First-principles data

formula, symmetry, case, functional, remark, result
ordered Mg₀.₅Zn₀.₅O, "Pmc2₁, No. 26", "V_Mg⁰, 32 atoms/cell", r2SCAN, -, net spin magnetic moment per cell 2 μB; largest local magnetic moment (spin contribution) 0.363 μB
PAsO4, Pnma, "sheet, 1 layer", LDA, -, EA 4.7 eV
GaBSb₂(11-20) surface, "R3m, No. 160", d_slab = 8.0 Å, LDA, doubtful: it includes the strain energy of another functional's geometry, surface energy per unit area 0.6 J/m²
ordered Mg₀.₇₅Zn₀.₂₅O, "Pm-3m, No. 221", -, HSE06, -, calculated widest band gap in the vicinity of the Fermi level 4.184 eV; calculated HOMO-LUMO energy gap ΔE_HL 4.184 eV
Cu₃AgSO, "R3m, No. 160", -, PBE, -, shear sound speed (polycrystalline) 1.230 km s⁻¹; Debye temperature from elastic constants 161.2 K
ordered Sn₀.₅Ge₀.₅Se, "Pmc2₁, No. 26", "ultrathin sheet, 2-layer-thick film", LDA, doubtful, EA 4.1 eV
Au₄In₄Sn₃Sb, "Pm, No. 6", -, MACE-MPA-0 (machine-learned potential), -, shear sound speed (polycrystalline) 1.201 km s⁻¹; Debye temperature from elastic constants 137.2 K
Ti₂Ta₂NbVC₆, "Amm2, No. 38", "v_C⁰ (site 2 of 6), 24-site supercell, all Δμ = 0 relative to the elemental phases", PBEsol, doubtful: it relaxed to a cell whose proportions differ from the given one's by over 8%, defect formation enthalpy ΔH_f 0.1 eV